Computed values

## CrTiSi2C4 (P3m1)
BLYP results
theoretical Eg: 0.0 eV

## CaBi2S4 (C2/m)
WC results
theoretical Eg: 1.3 eV

## TiRh2 (Cmmm), +0.5% biaxial strain in the (001) plane
r²SCAN results
theoretical Eg: 0.0 eV

## GePb3C3Sn (R3m)
HSE results
theoretical Eg: 0.0 eV

## SnZrPb2O7 (C2)
HSE results
theoretical Eg: 1.1 eV

## Mg2CdHgS2Se2 (Pmm2)
DD-r2SCANH+SOC results
theoretical Eg: 2.5 eV

## CoRhFeGa (Pmmm)
DFT-LDA results
theoretical Eg: 0.0 eV

## ordered Ge0.5Si0.5O2 (Cmmm), +2% biaxial strain in the (001) plane
r2SCANh results
theoretical Eg: 4.7 eV

## CsSbBr6 (R-3)
HISS results
theoretical Eg: 2.7 eV

## cubic boron monophosphide
r2SCANh results
theoretical Eg: 2.0 eV
measured: band gap = 2.0 eV (adamantine, 300 K)

## WO3 (P-421m)
AM05 results
theoretical Eg: 1.1 eV
measured: WO3 (P21/c): band gap = 2.7 eV (n-type)

## Ti3Ni2Ga (P4/mmm), on the lattice of Sc3Ni2Ga
HSE results
theoretical Eg: 0.0 eV

## Ga2Al2As2PSb (P2)
optPBE-vdW results
theoretical Eg: 0.4 eV

## K2TlGaSe6 (Cm)
evGW@r2SCAN results
theoretical Eg: 0.8 eV

## Cu2HgGeSe2Te2 (Fmm2), +1.6% biaxial strain in the (010) plane
GGA-PBEsol results
theoretical Eg: 0.0 eV

## ordered Ba0.5Sr1.5Zn (P4mm), -1% uniaxial strain along [001]
r2SCAN+SOC results
theoretical Eg: 0.0 eV